DFT results

At the DFT-PBEsol level, the bcc Mo(110) / 7 atomic planes of Ta-terminated rock-salt TaN(111) / bcc Mo(110) junction (listed from the bottom up, matched at 6:5:6 surface cells, strained by up to 0.9%, each crystal's close-packed rows turned from the last one's by 19° then 19°) (remark: the same calculation in r2SCAN missed its lab check; an idealized interface) shows a work of adhesion (between the TaN and the upper Mo) of 5.42 J/m².

According to harmonic transition-state theory on r2SCAN+rVV10//rev-vdW-DF2, the reaction CH2CH(CH2)O* + O* → CH2CH(CH)O* + OH* on Ir(211) (remark: the same calculation in rev-vdW-DF2 missed its lab check on barriers) has a log10 of the forward rate constant in s⁻¹ (200 °C, per site at unit coverages) of -4.1, a log10 of the forward rate constant in s⁻¹ (300 °C, per site at unit coverages) of -1.1, a log10 of the forward rate constant in s⁻¹ (400 °C, per site at unit coverages) of 1.0 and a log10 of the backward rate constant in s⁻¹ (300 °C, per site at unit coverages) of -4.0.

According to RPBE//r2SCAN+rVV10, the reaction MoF6 → MoF5* + F* (dissociative adsorption) on clean alpha-Al2O3 (0001) (1.37 nm² slab cell) (remark: not checked against measurements; other bonds change too) has a reaction energy (from the separated reactants to the product) of -2.92 eV.

At the r2SCAN+rVV10 level, AlN in the B4 (wurtzite) structure (stress-free, lowest unconstrained path found for polarization reversal in 48 formula units) (remark: not checked against measurements) shows a switching barrier of 95.0 meV per formula unit.